First-principles data

DFT-r2SCAN run on CaPt₅Sn₂ (Immm, #71) finished: enthalpy of formation = -0.56 eV/atom
DFT-r2SCAN run on Sr2PtGe3 (Fmmm) finished: enthalpy of formation = -0.83 eV/atom
r2SCAN+rVV10 run on AgSeO₃ (P2₁/m, #11) finished: enthalpy of formation = -0.49 eV/atom
r2SCAN+rVV10 run on RbInBiH (R3m, #160) finished: enthalpy of formation = -0.31 eV/atom
r2SCAN+rVV10 run on Li₅CeTe₄ (Immm, #71) finished: enthalpy of formation = -1.27 eV/atom
DFT-r2SCAN run on MgAu₂In (P2/m, #10) finished: enthalpy of formation = -0.40 eV/atom
DFT-r2SCAN run on HfTiSbAs (P-3m1) finished: enthalpy of formation = -0.88 eV/atom
DFT-r2SCAN run on Hf₃MnCo₂ (P4/mmm, #123) finished: enthalpy of formation = -0.28 eV/atom
DFT-r2SCAN run on Ag₂MnGaS₄ (I4̄, #82) finished: enthalpy of formation = -0.59 eV/atom
DFT-r2SCAN run on Sc₂PdZn (Fm3̄m, #225) finished: enthalpy of formation = -0.65 eV/atom
DFT-r2SCAN run on Sr₈Al₇ (P2₁3, #198) finished: enthalpy of formation = -0.25 eV/atom
DFT-r2SCAN run on BaCaAg₁₇ (R3m, #160) finished: enthalpy of formation = -0.09 eV/atom
DFT-r2SCAN run on Mo₃Cr₃Ga₂ (Pmm2, #25) finished: enthalpy of formation = -0.01 eV/atom
DFT-r2SCAN run on Ca₂CeNbN₄ (P2/m, #10) finished: enthalpy of formation = -1.41 eV/atom
DFT-r2SCAN run on Sc₂Ni₄Zn₃ (Cmce, #64) finished: enthalpy of formation = -0.37 eV/atom
r2SCAN+rVV10 run on Ta4Pd3Se16 (C2/m) finished: enthalpy of formation = -0.65 eV/atom